Ga3AlAs3Sb in #160 | DFT-LDA | softest optical mode frequency at q = 0 (negative if unstable): 42.10 cm-1
Be2Al2Si2P5N in P1, -3.6% uniaxial strain along [100] | SevenNet-l3i5 (machine-learned potential) | mean atomic volume: 15.7 A^3/atom